Computed values

Compound & Symmetry & Case & Theory & Remark & Result & expt. \\
\hline
BaCuSi & P6$_3$/mmc & - & DFT-PBEsol & - & heat of formation -0.28 eV per atom & - \\
Ni2CuAl3 & Cmmm & at 10 GPa & DFT-HSE06 & without LO-TO splitting & maximum zone-center phonon frequency (no LO-TO splitting) 373 cm⁻¹ & - \\
AuC$_2$N$_3$ & Cmcm & - & rVV10 & - & calculated E$_g$ 2.13 eV & - \\
SnHg3ZnTe5 & R3m & - & DFT-r2SCAN & - & CBM effective mass 0.07 m0 & - \\
SrMgBr2 & R-3m & - & r²SCAN-L & - & CBM effective mass 0.32 m0 & - \\
zinc-blende MgSe & F-43m & at 1 GPa & DFT-HSE06 & - & calculated E$_g$ 3.75 eV & MgSe (zinc blende, F-43m) at ambient pressure: band gap = 4.05 eV (300 K) \\
W$_3$Mo & Cmmm & - & DFT-r2SCAN & - & electron-phonon resistivity at 300 K 6.0 uOhm cm & - \\
HfZrGe$_2$ & R$\bar{3}$m & - & DFT-HSE06 & - & volume 20.1 A^3/atom & - \\
Zn4GaAl & Pmmm & - & PET-OMat-S (machine-learned potential) & - & bulk modulus B 61 GPa & - \\
Ta$_4$AuC$_2$P & P$\bar{6}$m2 & - & PET-OMat-S (machine-learned potential) & - & wavenumber of the lowest-lying optical phonon at the Brillouin zone centre (negative if imaginary) 68.04 cm⁻¹ & - \\
half-Heusler ZrRhBi & - & under biaxial strain of -1% in the (001) plane & MACE-MPA-0+D3(BJ) (machine-learned potential) & - & volume 21.4 A^3/atom & - \\
YTiPdCu & F-43m & - & r²SCAN+SOC & doubtful: the run may have ended in a false, metastable or unconverged electronic or spin state & net spin moment 0.00 μB/atom & - \\
Mg2SnSiAs4 & I-4 & - & DFT-PBEsol & - & directionally averaged hole effective mass (harmonic mean) 0.238 m0; Hill shear modulus 24.11 GPa; Young's modulus E in the Hill approximation 63.29 GPa; C$_{11}$ 81.93 GPa; C$_{12}$ 43.32 GPa & - \\
ScInS$_3$ & P2$_1$/m & -0.75% strain applied along the [010] axis & HSE06+D3 & - & volume 24.6 A^3/atom & - \\
CsScO$_2$ & P4/nmm & - & r²SCAN-L & - & volume 19.2 A^3/atom & - \\
RbNaBe$_2$P$_2$ & P4mm & - & PET-MAD-S 1.6 (machine-learned potential) & - & Hill shear modulus 14.56 GPa; Young's modulus E in the Hill approximation 37.27 GPa; C$_{11}$ 96.04 GPa; C$_{12}$ 9.41 GPa; C$_{13}$ 8.03 GPa; C$_{33}$ 36.64 GPa & - \\
CaRhZn$_5$ & P4/mmm & - & DFT-PBEsol & - & wavenumber of the lowest-lying optical phonon at the Brillouin zone centre (negative if imaginary) -36.24 cm⁻¹ & - \\
Ga$_2$Al$_2$P$_3$Sb & C2 & at 1.5 gigapascals & DFT-HSE06 & without LO-TO splitting & maximum zone-center phonon frequency (no LO-TO splitting) 449 cm⁻¹ & - \\
Ag$_2$Ga$_2$S$_3$Se & C2 & - & DFT (LDA) & - & volume 21.1 A^3/atom & - \\
SrTiPd$_2$Al & I$\bar{4}$m2 & - & rVV10 & - & heat of formation -0.55 eV per atom & - \\
Ga2SbTeSe3 & Cm & - & DFT-r2SCAN & - & volume 28.1 A^3/atom & - \\
MgZn$_3$S$_3$Se & Amm2 & under biaxial strain of -3% in the (001) plane & DFT-PBEsol & - & energy relative to the unstrained structure 9.483 meV per atom; mean in-plane stress (negative in compression) -2.496 GPa & - \\
Cd$_3$HgSTe$_3$ & R3m & - & DFT-PBEsol & - & Hill shear modulus 14.23 GPa; Young's modulus E in the Hill approximation 38.57 GPa; C$_{11}$ 66.75 GPa; C$_{12}$ 34.17 GPa; C$_{13}$ 30.86 GPa; C$_{33}$ 73.23 GPa & - \\
Pd2PtTe3Se3 & R3 & - & DFT-PBEsol & - & N(E) within ~0.4 eV of E$_F$ 0.421 states/eV per atom; Hill shear modulus 31.85 GPa; Young's modulus E in the Hill approximation 83.41 GPa; frequency of the highest optical mode at Γ in the computed cell 197.5 cm⁻¹; mixing energy relative to PdTeSe and PtTeSe in the P3m1 structure 2.213 meV per atom; Hill-averaged Poisson ratio 0.309 & - \\
BaMnWO$_6$ & P312 & +2% strain applied along the [11$\bar{2}$0] axis & G0W0+BSE & - & electron–hole binding energy of the lowest direct excitonic state 1.415 eV & - \\
CdZn$_2$Te$_3$ & Cc & - & PET-OMat-S (machine-learned potential) & - & volume 31.7 A^3/atom & - \\
La$_2$Rh$_3$Al & R$\bar{3}$m & - & PET-OMat-S (machine-learned potential) & - & heat of formation -0.84 eV per atom & - \\
Ru$_2$GeZn & P4/mmm & - & DFT-PBEsol & - & heat of formation -0.13 eV per atom & - \\
B7NP6 & I-4m2 & -3.6% uniaxial strain along [001] & DFT-HSE06 & - & calculated E$_g$ 1.10 eV & - \\
Sn$_3$Pb$_2$Si$_3$ & P3m1 & - & DFT-PBEsol & - & volume 30.1 A^3/atom & - \\
Ca2Zn2S3Se & Pm & - & HISS+SOC & - & calculated E$_g$ 2.98 eV & - \\
BaLa2Ag3 & P4/mmm & - & vdW-DF2 & - & volume 32.1 A^3/atom & - \\